Calculated properties

HfCu₂Rb₂S₄ [C222] by DFT (PBEsol) → G_H 20.76 GPa, E_VRH 51.96 GPa, ν_H 0.252, polycrystalline longitudinal sound velocity 3.615 km/s, polycrystalline shear wave velocity 2.083 km/s